crystal  symmetry  method  remark  result
BaHg(SeO3)2  R-3  r²SCAN  -  number of electrons in occupied 5p states per Ba atom 6.0; barium 5p band centre (filled states only, valence band top at zero) -10.96 eV; number of electrons in occupied 5d states per Hg atom 9.9; mercury 5d band centre (filled states only, valence band top at zero) -4.97 eV; number of electrons in occupied 4p states per Se atom 2.2; selenium 4p band centre (filled states only, valence band top at zero) -4.88 eV
hcp copper  -  r²SCAN  -  ρλ figure of merit along the worst transport axis 6.67 ×10⁻¹⁶ Ω m²
Ca2Ga2Al  C2/m  r²SCAN  -  L* value 79; CIELAB a* (+ red, − green) 2; CIELAB yellow-blue coordinate b* -3; metric chroma C*_ab 3
ZrTi2O6  P1  r²SCAN  -  C44 49.4 GPa; C55 100 GPa; C66 64.7 GPa; C14 -4.0 GPa; C15 5.7 GPa; C16 0.6 GPa
ZrCoSn  P-62m  r²SCAN  metallic, and in good metals electrons carry most of the heat  B/G 1.81; longitudinal elastic wave velocity (v_l) 5.38 km s⁻¹; transverse elastic wave velocity v_t 3.04 km s⁻¹; average sound velocity 3.38 km s⁻¹; T_D 386 K; minimum lattice thermal conductivity 0.94 W/(m·K)
Tl2ScInI6  R3  r2SCAN+rVV10  -  average QTAIM charge of Tl 0.63 e; average QTAIM charge of Sc 1.80 e; average QTAIM charge of In 0.66 e; average QTAIM charge of I -0.62 e
DyHg3  P6_3/mmc  r²SCAN  -  Drude plasma energy ħΩ_p 5.15 eV; root mean square (RMS) electron velocity on the Fermi surface 7.31 ×10⁵ m/s; electrical resistivity times electron MFP 14.2 ×10⁻¹⁶ Ω m²; lowest plasma frequency ω_p 4.93 eV; maximum plasma frequency 5.26 eV; resistivity–mean free path product along the best axis 13.7 ×10⁻¹⁶ Ω m²
Ag3Hf3S8  R-3m  r²SCAN  -  V_zz(Hf) 12.7 ×10²¹ V/m²; η of the EFG at Hf 0.20; Hf quadrupolar coupling magnitude 1031 MHz; highest NQR transition frequency for Hf 220 MHz
ZnSc3N2  P6_3/mmc  HSE  -  calculated VBM–CBM gap 0.00 eV
RbTiSbO4  P2_1/m  HSE  -  calculated VBM–CBM gap 4.16 eV
silicon dicarbodiimide (Si(CN2)2)  Pn-3m  GW (G0W0@r2SCAN)  -  calculated E_g^dir 6.99 eV; Z factor at the valence band edge 0.79; quasiparticle weight at the conduction band minimum 0.88
Ag3TeF7  Cmc21  r²SCAN  -  mean Bader atomic volume of silver 21.2 Å3; mean Bader atomic volume of tellurium 13.4 Å3; mean Bader atomic volume of fluorine 14.4 Å3
bismuth telluride chloride (BiTeCl)  P6_3mc  r2SCAN+rVV10  -  energy offset between the first and second valence bands 0.45 eV
SrPdZn  Pnma  r²SCAN  -  mean Bader atomic volume of strontium 19.2 Å3; mean Bader atomic volume of palladium 27.9 Å3; mean Bader atomic volume of zinc 19.6 Å3
MgAl6O10  Cm  r²SCAN  -  atomic volume 9.3 Å^3/atom
TlCu2ZrCl8  P-1  r2SCAN+rVV10  -  shortest Cu–Cl bond length 2.21 Å; shortest Zr–Cl bond length 2.42 Å; shortest Tl–Cl bond length 3.13 Å
CuTiF6  I4/mmm  HSE  -  calculated E_g^dir 4.34 eV
Sr3TeSe2  P-3m1  HSE  -  calculated VBM–CBM gap 2.53 eV
Mg2Co3P  P63/mmc  r²SCAN  -  atomic volume 12.9 Å^3/atom
(NH4)4(CO3)(HCO3)2·H2O  Fmm2  r2SCAN+rVV10  -  effective mass of holes in the b direction 4.4 m_e; hole eff. mass (a direction) 26 m_e
Yb2AlSi2  P4/mbm  r²SCAN  -  density of electronic states at ε_F 0.92 per eV per atom
1T-palladium diselenide  -  r2SCAN+rVV10  -  V_zz(Se) 4.55 ×10²¹ V/m²; η of the EFG at Se 0.00
Na2Cu(OH)4  Pna21  r²SCAN  -  K_0 41 GPa
TiAl12  Im-3  r²SCAN  -  shear elastic modulus 26.6 GPa; modulus of elasticity in tension 72.3 GPa; Poisson ratio (ν) 0.36; ρ_calc 2.81 g/cm3; bulk modulus under hydrostatic loading 84.3 GPa; universal anisotropy index A^U 0.37